Calculated properties

Calculations on the reaction C4H10O3P* + H2O → BuPO3H2 + OH* at a full inhibitor layer of butylphosphonic acid (bound by BuPO3H2 + OH* → PC4H10O3* + H2O; 3.4 per nm²) on amorphous SiO2 with 4.1 OH/nm² (1.45 nm² cell, gas at 10 Pa) with transition-state theory on HSE06-D3(BJ)//r2SCAN+rVV10 (remark: r2SCAN+rVV10 missed its lab check on layers' densities and losses; one patch of a glass that a learned potential made; the loss may only thin the layer; the saddle covers only part of the step; the slab has a lower form; the top comes before the co-reactant splits) yield a log10 of the net rate per site in s⁻¹, ignoring competing reactions (150 °C) of -7.4, a log10 of the net rate per site in s⁻¹, ignoring competing reactions (250 °C) of -5.8, a log10 of the net rate per site in s⁻¹, ignoring competing reactions (350 °C) of -4.7 and a log10 of the net rate per site in s⁻¹, ignoring competing reactions (450 °C) of -3.9.
Calculations on the reaction Hf(MeCp)2Me(OMe) → C14H19HfO* + H* (by C-H scission; Hf(MeCp)2Me(OMe) = methoxo(methyl)bis(methylcyclopentadienyl)hafnium) at a full inhibitor layer of butanethiol (bound by BuSH → C4H9S* + ½ H2; 5.7 per nm²) on bare Ru(0001) slab (1.57 nm² cell, gas at 10 Pa) with transition-state theory on r2SCAN+rVV10 (remark: not checked against measurements; a surface atom is drawn up, over an unknown barrier; from a constrained structure, not a true saddle; the final products' energy is unknown; the inhibitors move aside, over an unknown barrier; with estimated vibrations) yield a log10 of the net rate per site in s⁻¹, ignoring competing reactions (150 °C) of -75.1, a log10 of the net rate per site in s⁻¹, ignoring competing reactions (250 °C) of -61.6 and a log10 of the net rate per site in s⁻¹, ignoring competing reactions (350 °C) of -52.4.
Calculations on the reaction Hf(NEtMe)4 → C12H31HfN4* + H* (by C-H scission; Hf(NEtMe)4 = tetrakis(ethylmethylamido)hafnium) at a full inhibitor layer of bis(dimethylamino)dimethylsilane (bound by SiMe2(NMe2)2 → SiC4H12N* + C2H6N*; 1.3 per nm²), less one molecule per cell, on bare W(110) (1.48 nm² cell, gas at 10 Pa) with transition-state theory on optB88-vdW//r2SCAN+rVV10 (remark: not checked against measurements; with estimated vibrations) yield a log10 of the net rate per site in s⁻¹, ignoring competing reactions (150 °C) of 4.1, a log10 of the net rate per site in s⁻¹, ignoring competing reactions (250 °C) of 4.1 and a log10 of the net rate per site in s⁻¹, ignoring competing reactions (350 °C) of 4.0.
With transition-state theory on r2SCAN+rVV10, we obtain for the reaction O-H* + MoO2Cl2 → O-MoO2Cl* + HCl at a full inhibitor layer of benzotriazole (bound by benzotriazole + OH* → C6H4N3* + H2O; 3.6 per nm²), less one molecule per cell, on amorphous Al2O3 with 7.2 OH/nm² (1.11 nm² cell, gas at 10 Pa) (remark: not checked against measurements; one patch of a glass that a learned potential made; the slab has a lower form; with estimated vibrations) a log10 of the net rate per site in s⁻¹, ignoring competing reactions (250 °C) of 2.2, a log10 of the net rate per site in s⁻¹, ignoring competing reactions (400 °C) of 1.4 and a log10 of the net rate per site in s⁻¹, ignoring competing reactions (550 °C) of 1.0.
Calculations on the reaction [C5H7O2]* + Mo(CO)6 → [C5H7O2]Mo(CO)5* + CO at a full inhibitor layer of acetylacetone (enol) (bound by Hacac + NH2* → C5H7O2* + NH3; 3.4 per nm²), less one molecule per cell, on a-Si3N4 surface bearing 4.3 NH2 groups and 4.3 NH groups per nm² (1.16 nm² cell, gas at 10 Pa) with transition-state theory on ωB97M-V//r2SCAN+rVV10 (remark: not checked against measurements; an unconfirmed saddle; its edge-sharing tetrahedra may be unusually reactive; one patch of a glass that a learned potential made; the slab has a lower form; with estimated vibrations) yield a log10 of the net rate per site in s⁻¹, ignoring competing reactions (150 °C) of -8.4, a log10 of the net rate per site in s⁻¹, ignoring competing reactions (250 °C) of -6.8 and a log10 of the net rate per site in s⁻¹, ignoring competing reactions (350 °C) of -5.7.
Calculations on the reaction O-H* + Hf(NMe2)4 → O-Hf(NMe2)3* + HNMe2 (Hf(NMe2)4 = tetrakis(dimethylamido)hafnium) at a full inhibitor layer of bis(dimethylamino)dimethylsilane (bound by SiMe2(NMe2)2 + H* → SiC4H12N* + C2H7N; 1.7 per nm²) on amorphous HfO2 with 6.7 OH per nm² (1.19 nm² cell, gas at 10 Pa) with transition-state theory on rev-vdW-DF2//r2SCAN+rVV10 (remark: not checked against measurements; from a constrained structure, not a true saddle; includes a rearrangement of the surface; one patch of a glass that a learned potential made; the top may be a constrained point on the way into the layer; with estimated vibrations) yield a log10 of the net rate per site in s⁻¹, ignoring competing reactions (150 °C) of -16.3, a log10 of the net rate per site in s⁻¹, ignoring competing reactions (250 °C) of -14.6 and a log10 of the net rate per site in s⁻¹, ignoring competing reactions (350 °C) of -13.5.
Calculations on the reaction [C4H9S]* + Ru(chd)(CO)3 → [C4H9S]Ru(chd)(CO)2* + CO (Ru(chd)(CO)3 = tricarbonyl(1,3-cyclohexadiene)ruthenium) at a full inhibitor layer of butanethiol (bound by BuSH → C4H9S* + ½ H2; 5.6 per nm²) on TiN (100), bare (1.78 nm² cell, gas at 10 Pa) with transition-state theory on r2SCAN+rVV10 (remark: not checked against measurements; from a constrained structure, not a true saddle; its electronic state is in doubt; the final products' energy is unknown; the reference layer relaxed to a lower form; with estimated vibrations) yield a log10 of the net rate per site in s⁻¹, ignoring competing reactions (150 °C) of -64.6, a log10 of the net rate per site in s⁻¹, ignoring competing reactions (250 °C) of -52.8 and a log10 of the net rate per site in s⁻¹, ignoring competing reactions (350 °C) of -44.8.
Calculations on the reaction [C4H9S]* + HfCpCl3 → Cl* + [C4H9S]Hf(C5H5)Cl2 (HfCpCl3 = trichloro(cyclopentadienyl)hafnium) at a full inhibitor layer of butanethiol (bound by BuSH → C4H9S* + ½ H2; 6.1 per nm²) on bare Cu(111) slab (1.48 nm² cell, gas at 10 Pa) with transition-state theory on rev-vdW-DF2//r2SCAN+rVV10 (remark: not checked against measurements; a surface atom is drawn up, over an unknown barrier; an inhibitor lifts off the surface, over an unknown barrier; from a constrained structure, not a true saddle; the final products' energy is unknown; with estimated vibrations) yield a log10 of the net rate per site in s⁻¹, ignoring competing reactions (150 °C) of -34.6, a log10 of the net rate per site in s⁻¹, ignoring competing reactions (250 °C) of -28.3 and a log10 of the net rate per site in s⁻¹, ignoring competing reactions (350 °C) of -23.9.